Calculated properties

1. dissociation of adsorbed SiHI2 into adsorbed SiI2 and adsorbed H on the Si-terminated (021) surface of C49-TiSi2 (indexed with a < c < b): rev-vdW-DF2 (remark: a lower path, on which other bonds change too, may exist) transition-state Si–H bond length for the bond being broken 2.14 angstrom, imaginary frequency of the transition state (magnitude, rigid slab) 116 cm-1, net charge on the adsorbate at the saddle point (Bader partitioning) -0.76 e, ZPVE correction to the forward barrier height -0.05 eV
2. the reaction SiH3OC(CF3)(CHC(CF3)(O))* → SiH2OC(CF3)(CHC(CF3)(O))* + H* on Cu(111): rev-vdW-DF2 (remark: it probably has a faster way to split) transition-state Si–H bond length for the bond being broken 1.93 angstrom, imaginary frequency of the transition state (magnitude, rigid slab) 502 cm-1, net charge on the adsorbate at the saddle point (Bader partitioning) -0.87 e, ZPVE correction to the forward barrier height -0.10 eV
3. the reaction SiH2N(CH3)2* → SiHN(CH3)2* + H* on Si-terminated Mo5Si3(110): rev-vdW-DF2 (remark: the barrier may be too low, as DFT didn't follow the whole path) transition-state Si–H bond length for the bond being broken 1.87 angstrom, imaginary frequency of the transition state (magnitude, rigid slab) 322 cm-1, net charge on the adsorbate at the saddle point (Bader partitioning) -0.04 e, ZPVE correction to the forward barrier height -0.07 eV
4. Langmuir–Hinshelwood reaction Si3H8* + Cl* → SiH3SiH2SiH2* + HCl* on the Si termination of PtSi(011) (axis convention b < a < c): rev-vdW-DF2 transition-state Si–H bond length for the bond being broken 1.98 angstrom, forming H-Cl bond distance at the TS 1.59 angstrom, imaginary frequency of the transition state (magnitude, rigid slab) 928 cm-1, net charge on the adsorbate at the saddle point (Bader partitioning) -0.25 e, ZPVE correction to the forward barrier height -0.11 eV